BiSbSe3, neutral Sb-on-Se antisite (next to 3 Sb) in a sheet, under +1.5% of biaxial strain in its plane, 35-atom cell, from the pure elements by DFT (PBEsol) => energy of formation 1.25 eV
ZrBr3 (P63/mcm), neutral Br vacancy, 24-atom cell, Zr-rich by r2SCAN meta-GGA (remark: doubtful: it includes the strain energy of another functional's geometry) => energy of formation 1.57 eV
ScInN2 (P2/m), neutral Sc-on-In antisite (site 1 of 2), 24-atom cell, from the pure elements by DFT (PBEsol) => energy of formation -4.50 eV
NbMo$_2$ (P-3m1, no. 164), neutral V$_\text{Nb}$ defect, 27-atom cell, Mo-rich by SevenNet-0 (machine-learned potential) => energy of formation 2.25 eV
Ge$_2$SSe, neutral V$_\text{Se}$ defect in a sheet, 32-atom cell, from the pure elements by r2SCAN meta-GGA (remark: doubtful: it includes the strain energy of another functional's geometry) => energy of formation 1.93 eV
Si$_2$GeSn (P3m1, no. 156), neutral H$_\text{i}$ defect, 32-atom cell, from the pure elements by DFT (PBE) (remark: doubtful: it includes the strain energy of another functional's geometry) => energy of formation 0.95 eV
Bi5SbTe6 (P3m1), neutral Te vacancy (site 2 of 6), 36-atom cell, from the pure elements by PBE+D3(BJ) => energy of formation 1.62 eV
ZrNbFe$_4$ (F-43m, no. 216), neutral Nb$_\text{Fe}$ defect, 24-atom cell, from the pure elements by DFT (PBE) => energy of formation 0.84 eV
HfTa$_2$C$_3$ (P-3m1, no. 164), neutral V$_\text{Hf}$ defect, 24-atom cell, from the pure elements by DFT (PBE) => energy of formation 5.99 eV
In$_2$GaP$_3$ (Imm2, no. 44), neutral In$_\text{Ga}$ defect, 30-atom cell, from the pure elements by PET-OMat-S+D3(BJ) (machine-learned potential) => energy of formation 0.44 eV
B$_2$NP (R3m, no. 160), neutral V$_\text{N}$ defect, 28-atom cell, from the pure elements by PET-MAD-S 1.6 (machine-learned potential) => energy of formation 2.83 eV
GeSi$_2$N$_4$ (P2$_1$/m, no. 11), neutral V$_\text{N}$ defect (site 2 of 4), 28-atom cell, from the pure elements by DFT-LDA => energy of formation 3.98 eV
Ga2PSb (R3m), neutral P-on-Ga antisite (next to 1 P and 3 Sb), 28-atom cell, from the pure elements by MACE-MPA-0 (machine-learned potential) => energy of formation 1.16 eV
WSSe (P-6m2, no. 187), neutral V$_\text{Se}$ defect, 24-atom cell, from the pure elements by DFT-LDA (remark: doubtful: it includes the strain energy of another functional's geometry) => energy of formation 2.98 eV
TiW$_2$B$_6$ (R-3m, no. 166), neutral V$_\text{W}$ defect, 36-atom cell, from the pure elements by DFT (PBE) => energy of formation -0.62 eV
Pd$_6$ZnHg (P-6m2, no. 187), neutral V$_\text{Pd}$ defect (site 1 of 2), 24-atom cell, from the pure elements by PET-OMat-S (machine-learned potential) => energy of formation 0.90 eV